Computed values

Formula	Symmetry	Method	Formation energy from the elements [eV atom⁻¹]
Ta2ZrCN2	Cm	vdW-DF	-1.12
WNbMo2	Fm-3m	MACE-MPA-0 (machine-learned potential)	-0.10